Computed values

| Compound | Symmetry | Case | Functional | Remark | Result | measured |
|---|---|---|---|---|---|---|
| Ni2Ge | P6_3/mmc | - | rev-vdW-DF2 | - | density of states within about 0.4 eV of the Fermi level 0.574 states/eV per atom | - |
| BeSnSb2 | I-42d | - | DFT (PBEsol) | - | volume 27.6 Å³ per atom | - |
| MgAg2TeSe4 | Imma | (110) surface, 8.3 Å film | HSE06 hybrid DFT | - | work function 4.96 eV | - |
| Ga3Al3P5Sb | Cm | germanium replacing aluminum (site 1 of 3), sublattice concentration 1/9 | DFT (PBEsol) | doubtful: it relaxed to a cell whose proportions differ from the given one's by over 8% | substitution energy 1.80 eV | - |
| cubic perovskite BaNbO3 | Pm-3m | chlorine replacing oxygen, sublattice concentration 1/24 | rMS-RPBEl | doubtful | density of states within about 0.4 eV of the Fermi level 0.288 states/eV per atom | - |
| HfZrTiTe6 | Cm | two-dimensional crystal, 2-layer | rev-vdW-DF2 | - | calculated band gap 0.00 eV | - |
| YScTe | P4/nmm | - | r2SCAN+SOC | - | density of states within about 0.2 eV of the Fermi level 0.881 states/eV per atom | - |
| BaMgPdZn | R3m | neutral Mg-on-Pd antisite, 32-atom cell | DFT (PBEsol) | - | density of states within about 0.4 eV of the Fermi level 0.560 states/eV per atom | - |
| C40 NbSi2(0001) surface | P6_222 | 8.8-Å-thick slab | r2SCAN meta-GGA | - | work function 4.00 eV | NbSi2 (P6222): work function 4.34 eV |
| Mn2Co4Ga2C | - | (101) film, about 8 Å thick (on the ordered crystal's own axes), with Rh for the outermost Co | r2SCAN meta-GGA | - | density of states within about 0.2 eV of the Fermi level 0.441 states/eV per atom; spin polarisation near the Fermi level -10.83 %; largest spin moment on one atom 3.488 μB | - |
| CdHg2Se3 | Cc | - | Stillinger-Weber (force field) | - | shear modulus (Hill average) 22.48 GPa; Young's modulus (Hill average) 58.97 GPa; Poisson's ratio (Hill average) 0.312; longitudinal speed of sound in a polycrystal 3.329 km/s; transverse speed of sound in a polycrystal 1.740 km/s; elastic Debye temperature 190.9 K | - |
| CrMnAl | I4mm | V substituting for Cr, 1 in 9 | HSE03 | - | density of states within about 0.4 eV of the Fermi level 0.460 states/eV per atom | - |
| AgHg2AlSe4 | I-42m | - | PET-OMat-S (machine-learned potential) | - | bulk modulus 46 GPa | - |
| ZnS | P3m1 | zirconium replacing zinc (site 1 of 8), sublattice concentration 1/24 | r2SCAN meta-GGA | - | net spin moment of the cell 2 μB; largest spin moment on one atom 1.011 μB | - |
| VFe2C | Pna21 | - | DFT (PBEsol) | - | formation energy -0.25 eV per atom | - |
| CuB2C8N8 | - | phosphorus replacing nitrogen (site 1 of 3) in a sheet, sublattice concentration 1/8 | optPBE-vdW | - | net spin moment of the cell 1 μB; largest spin moment on one atom 0.680 μB | - |